compound  space group  functional  result
Bi3CuO6  P2/m  DFT (r2SCAN)  stiffness matrix element C44 19.7 GPa; stiffness matrix element C55 45.0 GPa; stiffness matrix element C66 27.5 GPa; stiffness matrix element C15 -6.9 GPa; stiffness matrix element C25 -7.1 GPa; stiffness matrix element C35 -30.5 GPa
LaRu2IrB2  Cmmm  DFT (r2SCAN)  stiffness matrix element C44 89.9 GPa; stiffness matrix element C55 114 GPa; stiffness matrix element C66 130 GPa
Zr3Al2  P4/mbm  DFT (r2SCAN)  stiffness matrix element C11 205 GPa; stiffness matrix element C12 56.8 GPa; stiffness matrix element C13 82.8 GPa; stiffness matrix element C33 152 GPa; stiffness matrix element C44 95.0 GPa; stiffness matrix element C66 81.4 GPa
Na2Pd(SeO4)2  P-1  DFT (r2SCAN)  stiffness matrix element C11 68.1 GPa; stiffness matrix element C12 19.6 GPa; stiffness matrix element C13 24.5 GPa; stiffness matrix element C22 43.2 GPa; stiffness matrix element C23 19.9 GPa; stiffness matrix element C33 58.5 GPa
Cr3Si-type Nb3Si  -  DFT (r2SCAN)  stiffness matrix element C11 302 GPa; stiffness matrix element C12 127 GPa; stiffness matrix element C44 71.1 GPa
BaLaAgO3  P2_1/m  DFT (r2SCAN)  stiffness matrix element C11 90.1 GPa; stiffness matrix element C12 65.1 GPa; stiffness matrix element C13 62.3 GPa; stiffness matrix element C22 121 GPa; stiffness matrix element C23 60.0 GPa; stiffness matrix element C33 127 GPa
NbVFe  Imma  DFT (r2SCAN)  stiffness matrix element C11 234 GPa; stiffness matrix element C12 105 GPa; stiffness matrix element C13 141 GPa; stiffness matrix element C22 324 GPa; stiffness matrix element C23 117 GPa; stiffness matrix element C33 272 GPa
Mn2TeSe2  Immm  DFT (r2SCAN)  stiffness matrix element C44 9.5 GPa; stiffness matrix element C55 32.8 GPa; stiffness matrix element C66 19.1 GPa
Sr3Pt4Si4  Immm  DFT (r2SCAN)  stiffness matrix element C11 178 GPa; stiffness matrix element C12 59.8 GPa; stiffness matrix element C13 91.8 GPa; stiffness matrix element C22 126 GPa; stiffness matrix element C23 74.4 GPa; stiffness matrix element C33 187 GPa
Ba2TiO3(TeO3)  R3  DFT (r2SCAN)  stiffness matrix element C15 11.0 GPa
Y6FeGa2  P-62m  DFT (r2SCAN)  stiffness matrix element C11 85.1 GPa; stiffness matrix element C12 42.0 GPa; stiffness matrix element C13 43.2 GPa; stiffness matrix element C33 81.9 GPa; stiffness matrix element C44 40.5 GPa
Y2Ni3IrSi4  P-4m2  DFT (r2SCAN)  stiffness matrix element C11 270 GPa; stiffness matrix element C12 77.9 GPa; stiffness matrix element C13 126 GPa; stiffness matrix element C33 250 GPa; stiffness matrix element C44 104 GPa; stiffness matrix element C66 80.3 GPa